First-principles data

* CuSc2LuO6 in P-1: hybrid DFT (HSE06) energy of mixing from Lu3CuO6 and Sc3CuO6 in the P-1 structure 31.10 meV/atom